G0W0@r2SCAN + r2SCAN relaxation energies run on cubic strontium titanium trioxide in Pm-3m, #221, Cr interstitial (remark: a lower state may be missing; less sure for a partly filled d or f shell; an unsure finite-size correction; the host's gap is unsure; not converged with the cell's size; not checked against measurements) finished: transition level above valence band (+6/+5) = 0.28 eV
r²SCAN run on interstitial oxygen in amorphous Ga2O3, site that at defect charge 0 hosts a peroxo group, with two O–Ga bonds of 1.97 and 1.98 Å from one O and two of 1.94 and 1.95 Å from the other (remark: a learned potential made the glass; not checked against measurements, and a related check on crystals missed; one site in one model) finished: transition level above valence band (0/-2) = 1.01 eV
DD-RSH-CAM run on 2H-WSe2 in P63/mmc, interstitial Ru (remark: a lower state may be missing; less sure for a partly filled d or f shell; a charge may not be stable; this method missed its lab check) finished: transition level above valence band (+2/+1) = 0.18 eV, transition level below conduction band (+2/+1) = 1.33 eV, transition level above valence band (0/-1) = 1.15 eV, transition level below conduction band (0/-1) = 0.36 eV, transition level above valence band (-1/-2) = 1.35 eV, transition level below conduction band (-1/-2) = 0.16 eV
HSE06 run on monoclinic ZrO2 in P21/c, interstitial F (remark: a lower state may be missing; the guest may have taken a host atom's site; the host's gap may be too narrow; this method missed its lab check) finished: transition level above valence band (+3/+1) = 0.84 eV, transition level below conduction band (+3/+1) = 4.43 eV, transition level above valence band (+1/-1) = 1.91 eV, transition level below conduction band (+1/-1) = 3.36 eV
HSE06 run on rhombohedral YOF in R-3m, interstitial Si (remark: a lower state may be missing; the guest may have taken a host atom's site; the host's gap may be too narrow; this method missed its lab check) finished: transition level above valence band (+4/+2) = 3.64 eV, transition level below conduction band (+4/+2) = 2.98 eV
PBEsol on r2SCAN geometries run on an extra Mo atom in amorphous Ta2O5, mean over cells' lowest sites (remark: not checked against measurements; a learned potential made the glass) finished: transition level above valence band (+6/+5) = 1.59 eV, transition level above valence band (+5/+4) = 2.10 eV, transition level above valence band (+4/+1) = 2.40 eV, transition level above valence band (+1/0) = 3.00 eV
DD-RSH-CAM run on hafnon (hafnium(IV) silicate), Al incorporated on the Si sublattice (remark: a lower state may be missing; this method missed its lab check) finished: transition level above valence band (0/-1) = 1.96 eV, transition level below conduction band (0/-1) = 6.90 eV
G0W0@r2SCAN + r2SCAN relaxation energies run on beta-trisilicon tetranitride in P63/m, #176, Rh incorporated on the Si sublattice (remark: less sure for a partly filled d or f shell; the host's gap may be too narrow; not converged with the cell's size; not checked against measurements) finished: transition level above valence band (+1/0) = 1.50 eV